Computed values

r2SCAN predicts that NiPtAu (I4mm) has a field gradient Vzz (Au) of 0.99 ×10²¹ V/m², a field gradient's asymmetry (Au) of 0.00, a quadrupole coupling size (Au) of 13.1 MHz and a highest NQR line (Au) of 6.55 MHz.